| formula | symmetry | method | remark | highest phonon wavenumber at q = 0 (without LO–TO splitting) [cm^-1] |
|---|---|---|---|---|
| Cd2ZnF6 | Immm | PET-MAD-S 1.6 (machine-learned potential) | without LO-TO splitting | 419 |